Computed values

Task: estimate the r²SCAN+SOC result for AgFSrTe (space group P4/nmm).
Answer: intrinsic a-axis conductivity normalised by the relaxation time τ at 900 K 0.00020 ×10¹⁸ per Ω m s and ratio of c-axis electrical conductivity to relaxation time at 900 K without doping 0.00011 ×10¹⁸ per Ω m s

Q: What does HSE06+SOC give for the barium phosphide BaP10 (space group Cmc2_1)?
A: The intrinsic a-axis conductivity normalised by the relaxation time τ at 900 K is 7.9e-05 ×10¹⁸ per Ω m s, the ratio of b-axis electrical conductivity to relaxation time at 900 K without doping is 6.8e-05 ×10¹⁸ per Ω m s and the ratio of c-axis electrical conductivity to relaxation time at 900 K without doping is 7.5e-05 ×10¹⁸ per Ω m s.

Task: estimate the r²SCAN+SOC result for Hf3PN6 (space group Cmc21) (remark: The undoped crystal's own electrons and holes change the coefficient by 10 μV/K or more up to 10²¹ per cm³ at 300 K, up to 10²¹ at 600 K and up to 10²¹ at 900 K, and the second set's often at heavier doping and lower temperature too. Those values, of which some even have their sign reversed, hang on the overlap, and on giving electrons and holes the same relaxation time. r2SCAN can close a real gap. HSE06 gives these bands no gap).
Answer: intrinsic electrical conductivity divided by the relaxation time at 300 K 130 ×10¹⁸ per Ω m s, intrinsic electrical conductivity divided by the relaxation time at 600 K 130 ×10¹⁸ per Ω m s and intrinsic electrical conductivity divided by the relaxation time at 900 K 130 ×10¹⁸ per Ω m s

Task: estimate the HSE06+SOC result for Ba8Bi4OF2 (space group I4/mmm).
Answer: intrinsic a-axis conductivity normalised by the relaxation time τ at 300 K 0.0016 ×10¹⁸ per Ω m s, intrinsic a-axis conductivity normalised by the relaxation time τ at 600 K 0.14 ×10¹⁸ per Ω m s and intrinsic a-axis conductivity normalised by the relaxation time τ at 900 K 0.79 ×10¹⁸ per Ω m s

Task: estimate the HSE06+SOC result for LaBiS3 (space group P21/m).
Answer: undoped electrical conductivity over relaxation time along the best-conducting direction at 900 K 0.0040 ×10¹⁸ per Ω m s, relaxation-time-normalized conductivity at 900 K (undoped, second-highest principal value) 0.0015 ×10¹⁸ per Ω m s and σ/τ (no doping, third principal direction, T = 900 K) 0.00084 ×10¹⁸ per Ω m s

Task: estimate the HSE06+SOC result for the gallium aluminum antimonide Ga7AlSb8 (space group F-43m).
Answer: intrinsic electrical conductivity divided by the relaxation time at 600 K 0.0019 ×10¹⁸ per Ω m s and intrinsic electrical conductivity divided by the relaxation time at 900 K 0.048 ×10¹⁸ per Ω m s

Q: What does r²SCAN+SOC give for the zirconium copper phosphide ZrCu2P2 (space group P-3m1) (remark: The undoped crystal's own electrons and holes change the coefficient by 10 μV/K or more up to 10²¹ per cm³ at 300 K, up to 10²¹ at 600 K and up to 10²¹ at 900 K, and the second set's often at heavier doping and lower temperature too. Those values, of which some even have their sign reversed, hang on the overlap, and on giving electrons and holes the same relaxation time. r2SCAN can close a real gap. HSE06 gives these bands no gap)?
A: The intrinsic a-axis conductivity normalised by the relaxation time τ at 300 K is 120 ×10¹⁸ per Ω m s, the intrinsic a-axis conductivity normalised by the relaxation time τ at 600 K is 130 ×10¹⁸ per Ω m s, the intrinsic a-axis conductivity normalised by the relaxation time τ at 900 K is 130 ×10¹⁸ per Ω m s, the ratio of c-axis electrical conductivity to relaxation time at 300 K without doping is 200 ×10¹⁸ per Ω m s, the ratio of c-axis electrical conductivity to relaxation time at 600 K without doping is 200 ×10¹⁸ per Ω m s and the ratio of c-axis electrical conductivity to relaxation time at 900 K without doping is 200 ×10¹⁸ per Ω m s.

Q: What does HSE06+SOC give for GeInSe (space group R-3m)?
A: The intrinsic electrical conductivity divided by the relaxation time at 600 K is 0.0025 ×10¹⁸ per Ω m s and the intrinsic electrical conductivity divided by the relaxation time at 900 K is 0.045 ×10¹⁸ per Ω m s.

Q: What does r²SCAN+SOC give for Bi4Se5S (space group C2/m) (remark: The undoped crystal's own electrons and holes change the coefficient by 10 μV/K or more up to 10²⁰ per cm³ at 300 K, up to 10²¹ at 600 K and up to 10²¹ at 900 K, and the second set's often at heavier doping and lower temperature too. Those values, of which some even have their sign reversed, hang on the overlap, and on giving electrons and holes the same relaxation time. r2SCAN can close a real gap. HSE06 gives these bands a gap of 0.07 eV)?
A: The intrinsic electrical conductivity divided by the relaxation time at 300 K is 4.2 ×10¹⁸ per Ω m s, the intrinsic electrical conductivity divided by the relaxation time at 600 K is 9.7 ×10¹⁸ per Ω m s and the intrinsic electrical conductivity divided by the relaxation time at 900 K is 17 ×10¹⁸ per Ω m s.

Task: estimate the r²SCAN+SOC result for BaSrAuP (space group F-43m) (remark: The undoped crystal's own electrons and holes change the coefficient by 10 μV/K or more up to 10¹⁹ per cm³ at 900 K, and the second set's often at heavier doping and lower temperature too. Those values hang on the gap, and on giving electrons and holes the same relaxation time. r2SCAN usually makes a gap too narrow. HSE06 gives these bands a gap of 0.91 eV).
Answer: intrinsic electrical conductivity divided by the relaxation time at 600 K 0.0098 ×10¹⁸ per Ω m s and intrinsic electrical conductivity divided by the relaxation time at 900 K 0.24 ×10¹⁸ per Ω m s

Q: What does r²SCAN+SOC give for CuAlTeSe (space group Cc)?
A: The intrinsic electrical conductivity divided by the relaxation time at 900 K is 0.00053 ×10¹⁸ per Ω m s.

Q: What does HSE06+SOC give for tungsten sulfoselenide (space group P-3m1)?
A: The intrinsic a-axis conductivity normalised by the relaxation time τ at 900 K is 0.0031 ×10¹⁸ per Ω m s and the ratio of c-axis electrical conductivity to relaxation time at 900 K without doping is 0.0016 ×10¹⁸ per Ω m s.